Calculated properties

Task: estimate the HSE06 result for Al4Ga2InSc3Sb10 (space group C2).
Answer: computed band gap 1.1 eV

Task: estimate the r2SCAN result for ordered Mg0.5Zn0.5Se (space group R3m) ((10-10)-plane biaxial strain: +0.8%).
Answer: volume 25 Å³/atom

Task: estimate the PET-OMAD-S (machine-learned potential) result for Pt3NiZr4Ge4 (space group Pm) (-3% uniaxial strain parallel to [010]).
Answer: energy relative to the unstrained cell 6.957 meV/atom and uniaxial stress, positive in tension -4.533 GPa

Q: What does HSE06 give for Cu2AgSbS4 (space group I-42m) (remark: doubtful: it includes the strain energy of another functional's geometry)?
A: The formation energy is -0.3 eV/atom.

Task: estimate the M06-HF result for CuHg2AlSe4 (space group Cm) (+2% uniaxial strain along [001]).
Answer: computed band gap 5.7 eV

Q: What does HSE06+D3(BJ) give for Pt2SnV2Se10 (space group Cm)?
A: The largest spin moment on one atom is 1.730 μB.

Task: estimate the RS-DDH result for SnC2O4 (space group C2/c) ((001)-plane biaxial strain: -1.5%).
Answer: computed smallest direct gap 4.590 eV

Task: estimate the HISS result for Ir5Sn2 (space group P4/mmm) (remark: doubtful: it relaxed to a cell whose proportions differ from the given one's by over 8%).
Answer: computed band gap 0.0 eV

Task: estimate the r2SCAN result for PbHf2 (space group I4/mcm).
Answer: computed band gap 0.0 eV

Q: What does SevenNet-l3i5 (machine-learned potential) give for CuAlF6 (space group R-3)?
A: The elastic constant C44 is 57.67 GPa, the Poisson's ratio (Hill average) is 0.101, the longitudinal speed of sound in a polycrystal is 5.056 km/s, the transverse speed of sound in a polycrystal is 3.369 km/s and the elastic Debye temperature is 485.9 K.

Q: What does r2SCAN+rVV10+SOC give for AlAu6La2 (space group P-3m1) (remark: doubtful)?
A: The density of states within about 0.2 eV of the Fermi level is 0.411 states/eV per atom.

Q: What does OFR2 give for WTaS2Te2 (space group P3m1) ((0001)-plane biaxial strain: -2.4%) (remark: doubtful: the average over energy may be far from the value at the Fermi level itself, and can even change the other way)?
A: The density of states within about 0.4 eV of the Fermi level is 0.519 states/eV per atom.

Q: What does rVV10 give for C2H6Hg (space group P21/c) (pressurized to 1.5 GPa)?
A: The computed band gap is 3.6 eV.

Task: estimate the HISS result for Al2AgS4 (space group P-42m) ((001)-plane biaxial strain: +1.5%).
Answer: density of states within about 0.2 eV of the Fermi level 0.533 states/eV per atom, energy relative to the unstrained cell 2.939 meV/atom and mean in-plane stress, positive in tension 1.297 GPa

Q: What does r2SCAN give for CoZr6Se2 (space group P-62m) (remark: doubtful: the k-mesh, or the interpolation on it, may be too coarse)?
A: The density of states within about 0.2 eV of the Fermi level is 0.557 states/eV per atom.

Q: What does rVV10 give for VZrS2Se2 (space group P-6m2) (remark: without LO-TO splitting)?
A: The highest zone-center phonon is 340 cm-1.

Task: estimate the MACE-MPA-0 (machine-learned potential) result for Hf2ZrNi4Si4 (space group Immm) (+1% uniaxial strain along [001]).
Answer: energy relative to the unstrained cell 1.368 meV/atom and uniaxial stress, positive in tension 3.055 GPa

Q: What does HSE06+BSE give for cubic ZrBaO3 (space group Pm-3m) ((110)-plane biaxial strain: -3%)?
A: The refractive index at 589 nm with excitons is 2.250.

Task: estimate the HSEsol result for Co6NiTa2V2 (space group P3m1) (-4.5% biaxial strain in the (0001) plane, other dimensions held).
Answer: density of states within about 0.4 eV of the Fermi level 0.364 states/eV per atom

Task: estimate the LDA result for Ni3AuInBi (space group P-6m2).
Answer: density of states within about 0.2 eV of the Fermi level 0.517 states/eV per atom

Q: What does r2SCAN+D3(BJ) give for C2H6Hg2O6S2 (space group C2/c)?
A: The lattice constant a is 14.54 Å, the lattice constant b is 8.460 Å, the lattice constant c is 8.827 Å, the density is 4.422 g/cm³, the mean distance to the nearest neighbour is 1.384 Å and the β of the conventional cell is 125.1 °.

Task: estimate the r2SCAN+rVV10 result for WHfS2Se2 (space group P3m1).
Answer: formation energy -1.1 eV/atom

Q: What does PBEsol give for K3SeO4F (space group P-43m)?
A: The electron effective mass is 0.65 m_e.

Q: What does PBEsol give for NaIBr6 (space group P-1)?
A: The volume is 37 Å³/atom.